DFT results

compound, space group, theory, remark, result
C4H15B11Br6Si, P-1, DD-RSH-CAM, -, computed band gap 6.7 eV
AlFe2Mn, "F-43m, No. 216", SevenNet-0 (machine-learned potential), not the ground state, shear modulus (Hill average) 40.64 GPa; Young's modulus (Hill average) 108.7 GPa; elastic constant C11 132.7 GPa; elastic constant C12 100.4 GPa; elastic constant C44 73.93 GPa; Poisson's ratio (Hill average) 0.337